First-principles data

PBEsol run on Si: the Si(001) surface with 2 O and 4 H added, and 2 Si removed, structure 25a27f finished: E_rel (start = 0) = -4.70 eV
PBEsol run on GaN: the GaN(10−10) surface with 1 O and 3 H added, structure d10680 finished: E_rel (start = 0) = -0.75 eV
r²SCAN run on HfO2: the (−111) surface of monoclinic HfO2 with 3 O and 2 H added, structure 0c3a89 finished: E_rel (start = 0) = -0.93 eV
PBEsol run on SiC: 4H-SiC with 4 C added and 1 Si removed, in charge state −2, structure 533ca0 finished: E_rel (start = 0) = -6.98 eV
PBEsol run on Al2O3: α-Al2O3 with 1 C, 1 N and 1 H added, and 1 Al removed, in charge state −1, structure f5b1d7 finished: E_rel (start = 0) = -6.82 eV
PBEsol run on TiN: the TiN(001) surface with 2 O, 1 W and 3 H added, structure 37fd06 finished: E_rel (start = 0) = -8.39 eV
r²SCAN run on Ge: the Ge(001) surface with 1 O, 2 P and 2 H added, structure 0dcc43 finished: E_rel (start = 0) = -3.44 eV
r²SCAN run on SiO2: α-quartz with 1 N and 3 O added, in charge state −1, structure 2f1f37 finished: E_rel (start = 0) = -2.13 eV
PBEsol run on Ru: the Ru(0001) surface with 3 C and 1 O added, structure 0656a5 finished: E_rel (start = 0) = -0.29 eV
r²SCAN run on MoS2: monolayer MoS2 with 3 O and 1 Si added, structure f7639e finished: E_rel (start = 0) = -0.10 eV
PBEsol run on ZrO2: monoclinic ZrO2 with 3 C and 1 H added, and 2 O removed, in charge state +1, structure d2bfcf finished: E_rel (start = 0) = -0.22 eV